[r2SCAN meta-GGA] MgAgAs-type YAuPb: formation energy from the elements = -0.8 eV/atom
[r2SCAN meta-GGA] Sr7Ag3 in P63mc: formation energy from the elements = -0.2 eV/atom